rev-vdW-DF2 run on subsurface O interstitial at the Si-terminated PtSi(011) surface, axes b < a < c, weakest-bound atom of a 5.1 O atoms/nm² adlayer (4 per cell), rest left on the surface, most stable site within 2.37 Å below the surface (remark: this method missed its lab check on pure metals; the layer reconstructs the surface, and other reconstructions may be lower; a whole plane shifted sideways, so it may depend on the slab's size; metastable, as a structure with a displaced host atom lies over 1 eV lower) finished: energy relative to O on the surface = 2.82 eV
RPBE on rescaled rev-vdW-DF2 geometries run on subsurface O interstitial at the Al-terminated NiAl(100) surface, least strongly bound atom of the O adlayer (10.6 nm⁻², 7 per cell), lowest-energy site at a depth of up to 2.15 Å, other adatoms remaining on the surface (remark: the same calculation in rev-vdW-DF2 missed its lab check on pure metals; the layer reconstructs the surface, and other reconstructions may be lower; a whole plane shifted sideways, so it may depend on the slab's size; metastable, as a structure with a displaced host atom lies lower; reference state: metastable, as a structure with a displaced host atom lies lower) finished: energy relative to O on the surface = 1.53 eV
RPBE on rescaled rev-vdW-DF2 geometries run on subsurface O interstitial in Ti5Si3(0001) (Si/Ti termination), least strongly bound atom of the O adlayer (10.4 nm⁻², 5 per cell), lowest-energy site at a depth of up to 2.15 Å, other adatoms remaining on the surface (remark: the same calculation in rev-vdW-DF2 missed its lab check on pure metals; reference state: metastable, as a structure with one of the layer's atoms under the surface lies lower) finished: energy relative to O on the surface = -1.44 eV
BEEF-vdW on rescaled rev-vdW-DF2 geometries run on Ru/Si-terminated CsCl-type RuSi(110) slab with O in a subsurface interstitial position, weakest-bound O at 9.6 atoms/nm² (7/cell), most stable site at 2.15–4.3 Å depth, others still adsorbed (remark: the same calculation in rev-vdW-DF2 missed its lab check on pure metals; the layer reconstructs the surface, and other reconstructions may be lower; a whole plane shifted sideways, so it may depend on the slab's size; reference state: metastable, as a structure with another adatom moved lies lower) finished: energy relative to O on the surface = 2.95 eV